DFT results

Compound, Symmetry, Case, Theory, "Near-Fermi-level density of states (DOS, window half-width ≈ 0.2 eV) [states/eV per atom]"
tetragonal AlCo3Nb2, P4/mmm, "biaxial ε∥ = +4.5%, (110) plane", hybrid DFT (HSE06), 0.471
tetragonal RuSc4, I4/m, -, DFT-LDA, 1.136
orthorhombic Si2C3, Imm2, -, r2SCAN-L, 0.129
cubic Ni4PtHf, F-43m, -, DFT (PBEsol), 1.006